crystal & symmetry & case & theory & result \\
\hline
Y$_{3}$PdAg$_{2}$ & P$\bar{3}$m1 & (11$\bar{2}$0) surface, 10.0 Å film & r²SCAN & density of states within about 0.2 eV of the Fermi level 0.800 states/eV per atom \\
Pt$_{2}$Pd$_{2}$Ni$_{5}$ & C2/m & - & HSE06 & net magnetic moment 0.68 μB per atom \\